Calculated properties

a collision-limit estimate on CCSD(T)//PBE0-D3(BJ) gives the gas-phase reaction CuCp(C2Me2) → CuCp + butyne (C2Me2: 2-butyne, butyne: 2-butyne) (remark: not checked against measurements) a maximum possible log10 k∞ at 200 °C, k∞ in s⁻¹ of -3.4, a maximum possible log10 k∞ at 300 °C, k∞ in s⁻¹ of 0.2 and a maximum possible log10 k∞ at 400 °C, k∞ in s⁻¹ of 2.7.

ωB97M-V/SMD//B3LYP-D4 gives the aqueous cleavage of the Si-O bond of Si(OH)3-OSO2OH (a cluster model of SiO2 in sulfuric acid) by water (3 further explicit waters, in pure water, an alternative to the lowest path found, associative path) (remark: this method missed its lab check) a ΔG‡ at 25 °C (maximum rise in G from the reactants or any prior minimum) of 47.1 kJ/mol.

r2SCAN gives a free-standing 0.83 nm diameter [110] nanowire of Nb in Im-3m (14 atoms per repeat, 300 K, current along the wire, by projection on atomic spheres) (remark: magnetic here, unlike the bulk, perhaps spuriously; functionals differ widely on its moments) a proportion of the total ballistic conductance G_bal on atoms with reduced coordination of 95.0 %.

r2SCAN gives the O atom (of those within 4 Å) whose 1s level changes most at an O vacancy holding one H (charge +1) in amorphous In-Ga-Zn-O (In:Ga:Zn = 2:1:3) (remark: such values missed their lab check; a learned potential made the glass) a mean absolute ¹⁷O NQCC (C_Q) of 6 oxygen sites of 3.62 MHz, a lowest absolute value of C_Q(¹⁷O) across 6 sites of 0.88 MHz, a largest absolute ¹⁷O quadrupole coupling constant C_Q among 6 sites of 5.61 MHz and a variability (1 SD) in the magnitude of the ¹⁷O QCC (C_Q) across 6 sites of 1.84 MHz.

r2SCAN with semicore states predicts that a Ga atom (bonded to 4 O at 1.80 to 1.88 Å) in amorphous In-Ga-Zn-O (In:Ga:Zn = 2:2:1) (defect-free, quenched sample 7) (remark: such values missed their lab check; a learned potential made the glass) has a ⁷¹Ga quadrupole coupling constant (C_Q) of -19.5 MHz.

r2SCAN+rVV10 predicts that an unsupported (111) nanosheet comprising 5 cationic layers of orthorhombic Pca21-HfO2 (polar axis c, with 1 × (F⁻ added on the positive face and H⁺ added on the negative face) per 45 Å² cell) (remark: not checked against measurements) has an avg. bond length (cation layer no. 1 from the +P surface) of 2.112 Å, an avg. bond length (cation layer no. 2 from the +P surface) of 2.130 Å, an avg. bond length (cation layer no. 3 from the +P surface) of 2.131 Å, an avg. bond length (cation layer no. 4 from the +P surface) of 2.130 Å and an avg. bond length (cation layer no. 5 from the +P surface) of 2.109 Å.

r2SCAN predicts that Ga on Si's site next to Pt on Si's site in diamond cubic Si in Fd-3m (net spin 0 μB at charge +1 and 1 μB at charge 0) (remark: such energies were too low in their lab check) has a classical (Franck-Condon) emission energy for radiative electron capture at charge +1 of 0.40 eV, a vertical optical ionization energy, electron to the conduction band, initial charge state 0 of 0.59 eV, a vertical emission energy for radiative hole capture at charge state 0 of 0.18 eV and a vertical photoionisation energy for hole release from charge state +1 of 0.37 eV.

RPBE//rev-vdW-DF2 gives the formation of C* and CCCCC* from open-chain C6* on the Si-terminated Mo3Si(110) slab (chain-C6: a chain of bare carbon atoms) (remark: not checked against measurements) a reaction energy with each species adsorbed separately of 0.49 eV.